Compound & Space group & Functional & Result \\
\hline
BiIrO4 & C2/c & DFT-r2SCAN & sizes of spin moments (with spin-orbit coupling, Ir) 0.46 μB \\
Fe8La20C12Te7 & Fm-3m & DFT-r2SCAN & sizes of spin moments (with spin-orbit coupling, Fe) 2.27 μB \\